DFT results

Within r²SCAN, Ag replacing Ir (8-fold site) in tetragonal CuIr3Hf4 (I4/mmm) (substitution level 1/12) is found to have an energy of substitution of 2.50 eV.
Ge replacing Al (4-fold site) in monoclinic Al2CaSiO6 (Cc) (substitution level 1/8) was studied in HSE, where its energy of substitution equals 5.63 eV.
Within r²SCAN, Ga replacing Sn in tetragonal SnGe3 (I-42d) (substitution level 1/8) is found to have an energy of substitution of -0.02 eV.
Cr replacing Cu in stannite copper zinc germanium sulfide (I-42m) (substitution level 1/10) was studied in HSE (remark: doubtful: it includes the strain energy of another functional's geometry), where its energy of substitution equals 0.21 eV.
Within mBEEF, Zn replacing Cu in L10 CuAu (substitution level 1/16) (remark: doubtful: it includes the strain energy of another functional's geometry) is found to have an energy of substitution of -0.29 eV.
Within GGA-PBEsol, Si replacing Sb (site 1 of 2) in monoclinic Ga7As5Sb2 (Cm) (substitution level 1/6) is found to have an energy of substitution of 0.37 eV.
Within r2SCAN+rVV10, In replacing Pb (site 2 of 2) in rhombohedral Pb2TlLiO6 (R3) (substitution level 1/8) (remark: doubtful: it includes the strain energy of another functional's geometry) is found to have an energy of substitution of -0.23 eV.
Within GGA-PBEsol, Cd replacing In in antiperovskite InNi3N (substitution level 1/8) is found to have an energy of substitution of -0.03 eV.
Within HSE, Hg replacing Cd (site 5 of 6) in orthorhombic Cd2SSe (Pmm2) (substitution level 1/16) is found to have an energy of substitution of 1.00 eV.
P replacing O in trigonal Bi2BaO6 (P-31m) (substitution level 1/18) was studied in GGA-PBEsol, where its energy of substitution equals 1.68 eV.
Co replacing Mn in cubic Ga12Mn (Im-3) (substitution level 1/4) was studied in PET-OMat-S (machine-learned potential), where its energy of substitution equals 0.04 eV.
Cu replacing Rh (next to 2 Al and 10 Rh) in cubic AlRh7 (Fm-3m) (substitution level 1/28) was studied in r²SCAN (remark: doubtful), where its energy of substitution equals 0.38 eV.